compound, space group, case, functional, remark, result
symmetric [1-210] tilt GB on the (30-37) plane in hcp Ru, -, -, r²SCAN, not checked against measurements, work of separation 5.28 J/m²
Al–N bond-breaking step in the wet etching of AlN (modeled by the Al(OH)2(H2O)-NHAl(OH)2(H2O) cluster) by CH3COOH(aq), -, "explicit solvation by 3 further H2O, 1 mol dm⁻³ etchant, mechanism in which the metal first coordinates the new ligand", ωB97M-V/C-PCM//B3LYP-D4, "this method missed its lab check; includes the metal's uptake of water; the metal may hold too few waters; forms with a further bridge, which can be much lower, were left out", "Gibbs energy of the reactant complex relative to the separated reactants (25 °C) -3.4 kJ/mol; Gibbs energy of the first transition state relative to the separated reactants (Al-O forms, 25 °C) 16.7 kJ/mol; Gibbs energy of the intermediate relative to the separated reactants (with the bond whole and a new group other than water on the metal, 25 °C) -25.5 kJ/mol; Gibbs energy of the second transition state relative to the separated reactants (Al-N breaks and H transfer, 25 °C) 22.6 kJ/mol; Gibbs energy of the product complex relative to the separated reactants (25 °C) -46.8 kJ/mol"
Ge (germanium), Fd-3m, "ordered alloy with tin at a site fraction x = 1/2 on the germanium sublattice, cell formula GeSn, SG F-43m, charge 0, shear plane (111), shear direction [11-2], other σij = 0", r²SCAN, on a coarse k-mesh that may miss the band edges, "band gap (from the highest filled to the lowest empty level, so zero if the guest adds carriers, at r2SCAN's highest stress) 0.00 eV"
initially unpassivated nickel (111) surface with hydrogen adsorbed to an areal density of 9.6 atoms/nm², -, surface area of 0.62 nm² per cell, rev-vdW-DF2//r²SCAN+rVV10, its electronic state is in doubt; r2SCAN+rVV10 missed its lab check on level shifts, work function 5.40 eV; change in work function from the unmodified surface 0.05 eV
amorphous Hf2Si2O5N2, -, "reaction Hf-N + NH3 → Hf-NH2 + H-N of one molecule with one Hf-N bond, at one 2.38 Å bond picked as typical, with the attacked Hf bonded to 4 O and 2 N, and the leaving N to 2 Si and 2 Hf at angles of 94°, 96° and 141° to the bond, at the transition state", r²SCAN+rVV10, a learned potential made the glass; other bonds change too; the highest of 2 saddles, Bader charge of the attacked Hf 2.61 e; Bader charge of the leaving N -1.96 e; Bader charge of the molecule's N -1.44 e; Bader charge of the transferred H 0.38 e
gas-phase reaction Zn(NMe2)(OH) → Zn(NMe2) + OH, -, -, a collision-limit estimate on r²SCAN-D4//PBE0-D3(BJ), not checked against measurements, log10 of an upper bound on the high-pressure rate constant in s⁻¹ (200 °C) -26.6; log10 of an upper bound on the high-pressure rate constant in s⁻¹ (300 °C) -18.9; log10 of an upper bound on the high-pressure rate constant in s⁻¹ (400 °C) -13.4
gaseous SiH2(OH)2, -, name: dihydroxysilane, ωB97X-D3(BJ), -, Hirshfeld charge on the Si atom 0.45 e; Hirshfeld charge on each lone H on the central Si -0.08 e; Hirshfeld charge on each hydroxo ligand -0.15 e
gas-phase reaction WCl5 + Si(NH2)4 → W(NH2)Cl4 + SiCl(NH2)3, -, second reactant: a molecular model of an amino group; surface modeled: silicon nitride, ωB97M-V//ωB97X-D3(BJ), "not checked against measurements; another of the model's groups binds in the highest saddle, which may lie too low; strong spin-orbit coupling is left out", "activation enthalpy at 298 K (from separated reactants, doublet path) -29.4 kJ/mol"
gas-phase reaction NbCl5 → NbCl4 + Cl, -, -, PBE0-D3(BJ), not checked against measurements, bond dissociation enthalpy at 298 K 281.9 kJ/mol; reaction entropy at 298 K and 1 bar 150 J/(mol K)
CH3CH(ads) on IrSi(011) (b < a < c setting) with outermost Si layer, -, -, rev-vdW-DF2, this method missed its lab check, formation energy (against CH4(g) and H2(g)) 1.23 eV
zinc-blende gallium arsenide, -, "N at an interstitial site, best-case growth conditions for incorporation, μ_N = -1.03 eV with the elemental standard state as zero", r²SCAN with HSE06 band edges + a polaron self-interaction correction, a lower state may be missing; not checked against measurements, formation energy with Fermi level at valence band top (charge 0) 3.90 eV; formation energy with Fermi level in mid gap 3.90 eV
α-SiO2(0001) (quartz) bearing 9.7 geminal Si-OH groups per nm², -, "ordered monolayer of the aminosilane C22H49NSi (O-H* + R-SiMe2(NMe2) → O-SiMe2R* + HNMe2, R = octadecyl), grafting density 3.25 molecules/nm², 2 per simulation cell", rev-vdW-DF2, not checked against measurements, "reaction energy per molecule (from the uncoated surface and the gas, negative if favourable) -1.35 eV; reaction energy per area (from the uncoated surface and the gas, negative if favourable) -4.4 eV/nm²"
"Hf0.5Zr0.5O2 (orthorhombic, (100) orientation) on SiO2 (amorphous)", -, "O atom (bonded to 1 Si at 1.69 Å, 1 Zr at 2.09 Å and 1 Hf at 2.10 Å; 0.1 Å into the orthorhombic Hf0.5Zr0.5O2 from the interface) in a stack", r²SCAN ΔSCF on HSE06 geometries, atoms' shifts narrowly missed their lab check; one small model of the interface; the alloy is an ordered stand-in, core-level O 1s binding-energy shift (relative to the mean line inside the orthorhombic Hf0.5Zr0.5O2) 0.75 eV
bcc tungsten, -, substitutional Cd impurity, PBEsol, this method missed its lab check, change in formation energy at a hydrostatic volume change of -1.5% 72 meV; change in formation energy at a hydrostatic volume change of +1.5% -76 meV; change in formation energy at -2% biaxial strain in the (110) plane 100 meV; change in formation energy at +2% biaxial strain in the (110) plane -135 meV; change in formation energy at -1% strain under uniaxial stress along [100] 14 meV; change in formation energy at +1% strain under uniaxial stress along [100] -30 meV
otherwise H-covered 4H-SiC(000-1), -, "reaction H(g) + Cl* → HCl(g) (abstraction by a radical) at a surface C atom, co-adsorbed H on an adjacent C, slab supercell with 0.98 nm² surface area per side", rev-vdW-DF2//r²SCAN+rVV10, not checked against measurements, "adsorption energy before reaction (negative if bound) -0.05 eV; reaction energy (from the separated reactants to the separated products) -0.91 eV; reaction energy (from the separated reactants to the adsorbed products, before desorption) -1.10 eV; desorption energy of the gaseous product 0.19 eV"
In-Ga-O in the amorphous phase (In:Ga at. ratio 2:1), -, "In atom (with a share of the trapped electrons; neighbours O at 2.19, 2.25, 2.27, 2.31 and 2.34 Å; nearest metal In at 2.97 Å; 4.12 Å from the defect) at interstitial H (charge -1; as a hydroxyl; nearest metals In at 2.4 Å, In at 2.6 Å, In at 2.7 Å, In at 2.8 Å and Ga at 3.1 Å)", HSE06 on r²SCAN geometries, "such values missed their lab check, which had only other elements; a learned potential made the glass; metals trap two of the electrons, and in HSE06 such forms are almost never as stable as charge +1; the sign means little, as η is near 1", quadrupole coupling C_Q of ¹¹⁵In 164 MHz; field-gradient asymmetry η 0.84
joint attack of HF and H3O⁺ in water that cleaves the Ge–O bond of Ge(OH)3-OSi(OH)3 (a molecular model of SiGe oxide), -, "extra explicit H2O: 3, etchant: 1 mol/L, preassociated, mechanism: associative", PBE0-D3(BJ)/SMD//B3LYP-D4, this method missed its lab check, "Gibbs energy barrier at 25 °C (largest rise from the reactants or any minimum reached first) 32.0 kJ/mol; log10 of the Eyring rate per bond in s⁻¹ (25 °C, 1 mol/L of preassociated etchant) 7.2"
an O vacancy near the interface of amorphous HfO2 on amorphous SiO2, -, 0.3 Å into the amorphous HfO2 from interface 1, HISS, one site in one model; a metastable level in HSE06; a lower structure may be missing; the same calculation in HSE06 missed its lab check, transition level above valence band of amorphous HfO2 (+2/+1) 4.53 eV
2H-WS2, P63/mmc, Ni on W's site, HSE06, a charge may not be stable; a lower state may be missing; this method missed its lab check, lowest stable charge -2 e
HfO2, Pca21, "vacancy of Hf next to a vacancy of O, charge -1, spin 1/2, on the O site with 3 Hf at a mean 2.10 Å, about C1 symmetry, nucleus: Hf with 7 O at 2.08 to 2.23 Å, 2.08 Å from the atom with the most spin", HSE06, this charge is never the stable one; the electron may be partly the host's own; the isotropic part lacks core polarization, isotropic ¹⁷⁷Hf hyperfine coupling a -17.2 MHz; axial ¹⁷⁷Hf hyperfine coupling b (A∥ = a + 2b) -0.88 MHz
the reaction SiClOC(CH3)(CHC(CH3)(O))* → SiOC(CH3)(CHC(CH3)(O))* + Cl* on Si-terminated CoSi2(111), -, -, harmonic transition-state theory on rev-vdW-DF2, this method missed its lab check on barriers, "log10 of the forward rate constant in s⁻¹ (200 °C) 2.1; log10 of the forward rate constant in s⁻¹ (300 °C) 4.0; log10 of the forward rate constant in s⁻¹ (400 °C) 5.3; log10 of the backward rate constant in s⁻¹ (300 °C, per site at unit coverages) 7.0"
H2SO4(aq) + In(OH)2(PH2)(H2O)(aq) → S(O)2(OH)(OIn(OH)2(H2O))(aq) + PH3(aq), -, "un-ionized molecules at 1 M in pure water, without explicit solvation", ωB97M-V/SMD//B3LYP-D4, checked against only a few measurements, Gibbs energy of reaction at 25 °C -62.7 kJ/mol; electronic energy of reaction -78.0 kJ/mol
Ga-Zn-O in the amorphous phase (Ga:Zn at. ratio 2:1), -, "Ga atom (bonded to 5 O; 3.84 Å from the defect) at an O vacancy holding two H (charge +2; as one H on metal and a hydroxyl; the missing O was bonded to 3 Ga; nearest metals Ga at 1.6 Å, Ga at 2.0 Å, Ga at 2.3 Å, Zn at 3.1 Å and Ga at 3.2 Å)", HSE06 on r²SCAN geometries, such values missed their lab check; a learned potential made the glass, quadrupole coupling C_Q of ⁷¹Ga -19.7 MHz
"SiH2F* -> SiH2* + F* on δ-Ni2Si(100) with Ni termination, in the b < a < c setting", -, -, rev-vdW-DF2, not checked against measurements, reaction energy (each species adsorbed separately) 0.95 eV